Simulation summary

[DFT-r2SCAN] GaIr₂Mo [P4/mmm, #123]: reflectance at 450 nm = 54 %, reflectance at 550 nm = 64 %, reflectance at 633 nm = 63 %, reflectance at 650 nm = 61 %
[r²SCAN+SOC] O₅₁Y₂Zr₂₄ [Pmm2, #25]: spin-splitting energy ΔE (VB) = 0.00 meV, spin-splitting energy ΔE (CB) = 0.00 meV
[DFT-r2SCAN] AgAuBaS₂ [Cmme, #67]: formation energy = -1.05 eV atom⁻¹
[r²SCAN+U] SrVF4 [C2/c]: magnetic ordering temperature in the mean-field approximation = 64 K, TCW = -64 K, total magnon bandwidth W_mag = 11 meV, highest magnon speed = 4.5 km s⁻¹, smallest spin wave velocity = 0.12 km s⁻¹
[r²SCAN+SOC] CeKO₅V [C2/c, #15]: spin-splitting energy ΔE (VB) = 0.00 meV, k-linear spin-splitting coefficient of the valence band = 0.00 eV Å, spin-splitting energy ΔE (CB) = 0.00 meV, coefficient α of the linear-in-k spin splitting in the conduction band = 0.00 eV Å
[DFT-r2SCAN] Mo₃TaW₅ [P1̄, #2]: occupation n_5d per Ta atom = 4.0, Ta 5d-band center vs. EF (occupied states) = -2.72 eV, occupation n_5d per W atom = 4.9, W 5d-band center vs. EF (occupied states) = -2.97 eV, occupation n_4d per Mo atom = 5.2, Mo 4d-band center vs. EF (occupied states) = -2.95 eV
[DFT-r2SCAN] Nb₉Ta₇ [Pm3̄m, #221]: Fermi-level DOS projected onto Ta 5d orbitals (per eV per Ta atom) = 1.11, Fermi-level DOS projected onto Nb 4d orbitals (per eV per Nb atom) = 1.16
[DFT-r2SCAN] TiVCP [P63mc]: colour parameter L* = 76, CIE a* = 0.00, yellowness (b*) = 5, C*ab = 5
[r²SCAN+U+rVV10 shifted to the HSE06 gap] Cs2HgMnBr6 [Fm-3m]: refractive index extrapolated to infinite wavelength = 2.07, clamped-ion dielectric permittivity ε(∞) = 4.28, 589 nm refractive index = 2.36, threshold energy for direct absorption of 1 per micrometer = 2.11 eV, computed absorption onset relative to the band gap = 1.25 eV, threshold energy for direct absorption of 10 per micrometer = 2.82 eV
[DFT-r2SCAN] PdCrO4 [Cmmm]: energy above the convex hull = 37 meV/atom, E_coh = 4.45 eV atom⁻¹, ρ_calc = 6.18 g cm⁻³
[DFT-r2SCAN] GaPd₂Sm [Pnma, #62]: worst-axis resistivity scaling figure of merit ρ0 × λ = 24.1 ×10⁻¹⁶ Ω m²
[r²SCAN+rVV10] lead bromoiodide [Pnma, #62]: C11 = 31.6 GPa, C12 = 12.7 GPa, C13 = 10.2 GPa, C22 = 38.3 GPa, C23 = 18.9 GPa, C33 = 25.9 GPa
[DFT-r2SCAN] Ba₃In₂Rh₄ [C2/m, #12]: ⟨ε2^inter⟩ (800–2500 nm) = 29
[DFT-r2SCAN] CoMn₃P₂ [Pmc2₁, #26]: electronic density of states at the Fermi level N(EF) = 0.096 per eV per atom
[r²SCAN+rVV10] Bi₂Yb [Cmcm, #63]: reflectance dip wavelength = 480 nm, reflectance R(λ_dip) = 53 %
[r²SCAN shifted to the HSE06 gap] F₆KNbRb [P3̄1c, #163]: refractive index for 589 nm light polarised normal to the c axis = 1.45, index of refraction along c at a wavelength of 589 nm = 1.43
[DFT-r2SCAN] RbZn2F6 [P-31m]: formation energy = -2.41 eV atom⁻¹
[r²SCAN+U+rVV10] AgBr₆Co₂Tl [C2/c, #15]: Co-projected spin moment magnitude from a calculation with spin-orbit coupling = 2.58 μ_B
[r²SCAN shifted to the HSE06 gap] ClK₄NpO₁₀S₂ [P2/c, #13]: refractive index extrapolated to infinite wavelength = 1.56, clamped-ion dielectric permittivity ε(∞) = 2.43, 589 nm refractive index = 1.57, long-wavelength birefringence = 0.092, birefringence (λ = 589 nm) = 0.095, Abbe value = 74
[DFT-r2SCAN] SrGeN2 [C2/c]: cell volume per atom = 14.1 Å³ per atom
[r²SCAN+rVV10] C₆H₆ClO₂PSn [P1̄, #2]: C44 = 10.3 GPa, C55 = 3.3 GPa, C66 = 8.9 GPa, C14 = 1.0 GPa, C15 = 1.2 GPa, C16 = -0.3 GPa
[DFT-r2SCAN] La2RhP [Amm2]: colour parameter L* = 74, CIE a* = 2, yellowness (b*) = 0.00, C*ab = 2
[DFT-r2SCAN] plutonium hexaboride [Pm3̄m, #221]: maximum spin moment within an atomic sphere = 5.10 μ_B
[DFT-r2SCAN] La₂RuZn₂ [C2/m, #12]: C44 = 18.0 GPa, C55 = 22.7 GPa, C66 = 7.8 GPa, C15 = 3.1 GPa, C25 = 2.7 GPa, C35 = 10.2 GPa